According to phonons alone in r2SCAN, at 300 K, Mo₃V₂H (I-4m2, #119) has an electron MFP at 300 K from r²SCAN of 12.9 nm.
According to phonons alone in r2SCAN, at 300 K, Al₇CuSc₃Ge (Pmmm, #47) has an electron MFP at 300 K from r²SCAN of 13.0 nm.
At the phonons alone in r2SCAN, at 300 K level, ThCr2Si2-type Co₂ScSi₂ shows an electron MFP at 300 K from r²SCAN of 11.1 nm.
At the phonons alone in r2SCAN, at 300 K level, PrAu2Al3 (P6/mmm) shows an electron MFP at 300 K from r²SCAN of 12.8 nm.
At the phonons alone in r2SCAN, at 300 K level, TiNbAlB6 (P-6m2) shows an electron MFP at 300 K from r²SCAN of 13.2 nm.
At the phonons alone in r2SCAN, at 300 K level, Sc4RuGa3 (P4/mmm) shows an electron MFP at 300 K from r²SCAN of 12.1 nm.
According to phonons alone in r2SCAN, at 300 K, Be₃Ni₄Si₂ (R-3m, #166) has an electron MFP at 300 K from r²SCAN of 13.0 nm.
At the phonons alone in r2SCAN, at 300 K level, Ti₅Si₃C (P6₃/mcm, #193) shows an electron MFP at 300 K from r²SCAN of 2.9 nm.
At the phonons alone in r2SCAN, at 300 K level, BiY₂O (P4/nmm, #129) shows an electron MFP at 300 K from r²SCAN of 4.8 nm.
According to phonons alone in r2SCAN, at 300 K, Al₅Au₃Y₂ (Cmc2₁, #36) has an electron MFP at 300 K from r²SCAN of 8.8 nm.
At the phonons alone in r2SCAN, at 300 K level, ScSe (P63/mmc) shows an electron MFP at 300 K from r²SCAN of 5.1 nm.
At the phonons alone in r2SCAN, at 300 K level, Ag3Sn (Pm-3m) shows an electron MFP at 300 K from r²SCAN of 12.0 nm.
At the phonons alone in r2SCAN, at 300 K level, LaSi2 (P6/mmm) shows an electron MFP at 300 K from r²SCAN of 3.2 nm.
According to phonons alone in r2SCAN, at 300 K, Mg₃ScB₈ (P6/mmm, #191) has an electron MFP at 300 K from r²SCAN of 13.6 nm.
According to phonons alone in r2SCAN, at 300 K, Ti3NbN4 (P63/mmc) has an electron MFP at 300 K from r²SCAN of 2.4 nm.
At the phonons alone in r2SCAN, at 300 K level, CaB₄ (calcium tetraboride) (P4/mbm, #127) shows an electron MFP at 300 K from r²SCAN of 14.0 nm.
According to phonons alone in r2SCAN, at 300 K, AuNa₂ (Fm-3m, #225) has an electron MFP at 300 K from r²SCAN of 4.0 nm.
At the phonons alone in r2SCAN, at 300 K level, RhLu₆N₄ (I4/mmm, #139) shows an electron MFP at 300 K from r²SCAN of 16.5 nm.
At the phonons alone in r2SCAN, at 300 K level, Tc₃N (P-6m2, #187) shows an electron MFP at 300 K from r²SCAN of 5.7 nm.
At the phonons alone in r2SCAN, at 300 K level, GaSmSb₂ (C222₁, #20) shows an electron MFP at 300 K from r²SCAN of 11.1 nm.
At the phonons alone in r2SCAN, at 300 K level, Zn₈Cu₉Y₂ (R-3m, #166) shows an electron MFP at 300 K from r²SCAN of 7.1 nm.
According to phonons alone in r2SCAN, at 300 K, Al₄Be₁₆Rh₃Ru (R3m, #160) has an electron MFP at 300 K from r²SCAN of 19.4 nm.
According to phonons alone in r2SCAN, at 300 K, ScPdZn (Cmcm) has an electron MFP at 300 K from r²SCAN of 8.0 nm.
At the phonons alone in r2SCAN, at 300 K level, WTaNaKO₆ (R3m, #160) shows an electron MFP at 300 K from r²SCAN of 12.2 nm.
According to phonons alone in r2SCAN, at 300 K, Be₂Ti₂C₃ (R-3m, #166) has an electron MFP at 300 K from r²SCAN of 22.7 nm.
According to phonons alone in r2SCAN, at 300 K, NbTi₂B₆ (P6/mmm, #191) has an electron MFP at 300 K from r²SCAN of 16.4 nm.
According to phonons alone in r2SCAN, at 300 K, ScZr2B4C (P63/mmc) has an electron MFP at 300 K from r²SCAN of 15.5 nm.
At the phonons alone in r2SCAN, at 300 K level, HfLuN₂ (R-3m, #166) shows an electron MFP at 300 K from r²SCAN of 9.8 nm.
According to phonons alone in r2SCAN, at 300 K, InRhZr (P-62m, #189) has an electron MFP at 300 K from r²SCAN of 2.3 nm.
At the phonons alone in r2SCAN, at 300 K level, CsCl-type RhMg (Pm-3m, #221) shows an electron MFP at 300 K from r²SCAN of 18.1 nm.
According to phonons alone in r2SCAN, at 300 K, Hf₂B₂C (R-3m, #166) has an electron MFP at 300 K from r²SCAN of 35.7 nm.
According to phonons alone in r2SCAN, at 300 K, NiAs-type PtSb (P6₃/mmc, #194) has an electron MFP at 300 K from r²SCAN of 6.7 nm.